First-principles data

crystal & case & theory & remark & ¹⁷O QCC (C_Q) [MHz] \\
\hline
a-InGaZnO$_{4}$ model prepared by cooling at 3 K/ps & O atom (bonded to 1 In and 3 Zn; 3.30 Å from the defect) at an O vacancy (charge 0; the missing O was bonded to 1 Ga and 3 Zn; nearest metals Ga at 1.6 Å, Zn at 1.8 Å, Zn at 1.8 Å, Zn at 3.1 Å and Ga at 3.4 Å) & HSE06 on r2SCAN geometries & such values missed their lab check; a learned potential made the glass & 2.28 \\